DFT results

crystal, symmetry, system, functional, remark, vacuum work function [eV]
BaSrZn2Sn2, P-3m1, "(11-20) surface, 9.2 Å film", PBEsol, -, 3.24
PtPdTe4, -, "(110) film, about 12 Å thick (on the ordered crystal's own axes), with Se for the outermost Te", HSEsol, -, 5.00
MoW₈Nb₂ (001), #12, film thickness 13.7 Å, r²SCAN, -, 3.89
CuMg₅ (101̄0), #189, film thickness 13.8 Å, TM, -, 3.45
Ga₄Co₅Ge (101), #123, film thickness 11.1 Å, r²SCAN, doubtful, 4.25
In₇Pd₂Ca (100), #139, film thickness 9.2 Å, rev-vdW-DF2, -, 4.20
FeTi₄ (100), #87, film thickness 14.1 Å, HISS, -, 3.82
Nb₂MgS₄ (001), #58, film thickness 5.0 Å, PBEsol, -, 4.53
PdBa₂Ge, -, "(112̄0) slab, roughly 9 angstroms thick, using the ordered phase's crystallographic axes, outermost palladium atoms replaced by platinum", r²SCAN, -, 2.56
LaPd4Ge2, P42/mnm, "(001) surface, 9.8 Å film", WC, -, 3.75
Pd₃La₃Ge, -, "(010) slab, roughly 9 angstroms thick, using the ordered phase's crystallographic axes, outermost lanthanum atoms replaced by lutetium", MS-B86bl, -, 3.31
Rh2InP, Pmmn, "(100) surface, 3.5 Å film", PBEsol, -, 4.52
Co₃Si (311), #221, film thickness 10.4 Å, r²SCAN, -, 4.62
AuAsTe, -, "(010) slab, thickness t ≈ 8 Å (ordered-cell indices)", PBEsol, -, 4.57
Co₂IrTi₃ (110), #123, film thickness 8.3 Å, PBEsol, -, 4.28
Al₂CoIr, -, "(110) slab, thickness ~10 Å, Ge replacing the outermost Al atoms", HSE06, doubtful, 4.96